r2SCAN gives F14 Mg3 Sr4 [P6̄2m] (remark: signs depend on the cell's orientation) a piezoelectric matrix element d11 (strain-charge form) of -9.3 pC/N.
r2SCAN predicts that weberite-type Y₃TaO₇ [C222₁] (remark: signs depend on the cell's orientation) has a piezoelectric matrix element d14 (strain-charge form) of -1.2 pC/N, a piezoelectric matrix element d25 (strain-charge form) of 0.3 pC/N and a piezoelectric matrix element d36 (strain-charge form) of -3.5 pC/N.
r2SCAN+U and HSE06 gives Bi2 In1 Mn1 O6 [P1] (remark: signs depend on the cell's orientation) a piezoelectric matrix element d31 (strain-charge form) of -6.7 pC/N, a piezoelectric matrix element d32 (strain-charge form) of -6.5 pC/N, a piezoelectric matrix element d33 (strain-charge form) of 29.1 pC/N, a piezoelectric matrix element d34 (strain-charge form) of 7.3 pC/N, a piezoelectric matrix element d35 (strain-charge form) of -8.2 pC/N and a piezoelectric matrix element d36 (strain-charge form) of -1.0 pC/N.
r2SCAN predicts that Al1 Cu2 In1 S2 Se2 [C2] (remark: signs depend on the cell's orientation) has a piezoelectric matrix element d34 (strain-charge form) of 3.8 pC/N and a piezoelectric matrix element d36 (strain-charge form) of -0.6 pC/N.
r2SCAN+U and HSE06 gives CaMnSiO4(OH) [P212121] (remark: signs depend on the cell's orientation) a piezoelectric matrix element d14 (strain-charge form) of 1.0 pC/N, a piezoelectric matrix element d25 (strain-charge form) of -0.2 pC/N and a piezoelectric matrix element d36 (strain-charge form) of 1.8 pC/N.
r2SCAN predicts that Li₄Al₃Ge₃O₁₂I sodalite (remark: signs depend on the cell's orientation) has a piezoelectric matrix element d14 (strain-charge form) of 4.2 pC/N.
r2SCAN predicts that Mg3CrN4 [Pmn21] (remark: signs depend on the cell's orientation) has a piezoelectric matrix element d15 (strain-charge form) of 3.1 pC/N, a piezoelectric matrix element d24 (strain-charge form) of 5.4 pC/N, a piezoelectric matrix element d31 (strain-charge form) of 6.4 pC/N, a piezoelectric matrix element d32 (strain-charge form) of 4.7 pC/N and a piezoelectric matrix element d33 (strain-charge form) of -13.1 pC/N.
r2SCAN+U and HSE06 predicts that BaSrMnO4 [I4mm] (remark: signs depend on the cell's orientation) has a piezoelectric matrix element d15 (strain-charge form) of -0.4 pC/N, a piezoelectric matrix element d31 (strain-charge form) of 0.9 pC/N and a piezoelectric matrix element d33 (strain-charge form) of -5.8 pC/N.
PBEsol+U predicts that Cu5 O13 Sc5 [P1] (remark: signs depend on the cell's orientation) has a piezoelectric matrix element d31 (strain-charge form) of -1.8 pC/N, a piezoelectric matrix element d32 (strain-charge form) of 1.2 pC/N, a piezoelectric matrix element d33 (strain-charge form) of 6.0 pC/N, a piezoelectric matrix element d34 (strain-charge form) of -12.9 pC/N, a piezoelectric matrix element d35 (strain-charge form) of 8.4 pC/N and a piezoelectric matrix element d36 (strain-charge form) of 2.5 pC/N.
r2SCAN+rVV10 and r2SCAN gives Be1 Cd1 Te2 [Pna2₁] (remark: signs depend on the cell's orientation) a piezoelectric matrix element d15 (strain-charge form) of 3.1 pC/N, a piezoelectric matrix element d24 (strain-charge form) of 2.0 pC/N, a piezoelectric matrix element d31 (strain-charge form) of 0.5 pC/N, a piezoelectric matrix element d32 (strain-charge form) of 0.5 pC/N and a piezoelectric matrix element d33 (strain-charge form) of -0.3 pC/N.
r2SCAN+U and HSE06 predicts that K2 O8 P2 V1 [P4bm] (remark: signs depend on the cell's orientation) has a piezoelectric matrix element d15 (strain-charge form) of 12.1 pC/N, a piezoelectric matrix element d31 (strain-charge form) of -0.6 pC/N and a piezoelectric matrix element d33 (strain-charge form) of 5.7 pC/N.
r2SCAN predicts that Hf1 O2 [Pca2₁] (remark: signs depend on the cell's orientation) has a piezoelectric matrix element d15 (strain-charge form) of 3.1 pC/N, a piezoelectric matrix element d24 (strain-charge form) of -6.5 pC/N, a piezoelectric matrix element d31 (strain-charge form) of 3.6 pC/N, a piezoelectric matrix element d32 (strain-charge form) of 1.7 pC/N and a piezoelectric matrix element d33 (strain-charge form) of 1.6 pC/N.
r2SCAN gives ZnInAlS4 [I-4] (remark: signs depend on the cell's orientation) a piezoelectric matrix element d14 (strain-charge form) of 6.5 pC/N, a piezoelectric matrix element d15 (strain-charge form) of 1.7 pC/N, a piezoelectric matrix element d31 (strain-charge form) of 1.5 pC/N and a piezoelectric matrix element d36 (strain-charge form) of 5.3 pC/N.
r2SCAN+rVV10 and r2SCAN predicts that Mg2 Se1 Te1 [I4̄2d] (remark: signs depend on the cell's orientation) has a piezoelectric matrix element d14 (strain-charge form) of -8.9 pC/N and a piezoelectric matrix element d36 (strain-charge form) of -8.6 pC/N.
r2SCAN predicts that Ba2 F4 O3 W1 [Cc] (remark: signs depend on the cell's orientation) has a piezoelectric matrix element d31 (strain-charge form) of -3.4 pC/N, a piezoelectric matrix element d32 (strain-charge form) of -1.5 pC/N, a piezoelectric matrix element d33 (strain-charge form) of 4.8 pC/N and a piezoelectric matrix element d35 (strain-charge form) of -9.3 pC/N.
r2SCAN predicts that Cu2 Hg1 S1 Se3 Si1 [Cm] (remark: signs depend on the cell's orientation) has a piezoelectric matrix element d11 (strain-charge form) of 2.3 pC/N, a piezoelectric matrix element d12 (strain-charge form) of 0.1 pC/N, a piezoelectric matrix element d13 (strain-charge form) of -1.3 pC/N, a piezoelectric matrix element d15 (strain-charge form) of -14.1 pC/N, a piezoelectric matrix element d24 (strain-charge form) of 11.5 pC/N and a piezoelectric matrix element d26 (strain-charge form) of 0.1 pC/N.